Computed values

formula  symmetry  case  theory  remark  result
Al3As4Ga  R3m, rhombohedral  substitutional Sn impurity at the Al site (site 4 of 6), 1-in-18 replacement  BLYP  doubtful  net spin moment of the cell 0.302 μB; largest spin moment on one atom 0.052 μB
Bi2K2Sc2Se  I4/mmm, tetragonal  neutral Sc vacancy defect, 35-site supercell  DFT-PBEsol  doubtful: the cell, or its vacuum, may be too small for this result  density of states within about 0.4 eV of the Fermi level 0.325 states/eV per atom
HfZr3Se8  R-3m  sheet, 1 layer  rev-vdW-DF2  -  calculated band gap 0.5 eV
MoTa5  P4/mmm, tetragonal  neutral O interstitial, 24-atom simulation cell, Mo-rich chemical potentials  mBEEF  doubtful: it includes the strain energy of another functional's geometry  formation energy -3.1 eV
Al3PtRu2(101) surface  P4/mmm, tetragonal  5.7 Å slab  DFT (r2SCAN)  doubtful  density of states within about 0.2 eV of the Fermi level 0.613 states/eV per atom
Ag3Co3Cu  R3m, rhombohedral  -  EAM (force field)  -  lowest optical phonon at the zone centre (negative if imaginary) 40.54 cm⁻¹
Ca3N2(11-20) surface  P-3m1, trigonal  9.6 Å slab  DFT-PBEsol  -  ionization potential 2.9 eV
Ag2AuPt(010) surface  C2/m, monoclinic  7.1 Å slab  DFT (LDA)  -  calculated band gap 0.0 eV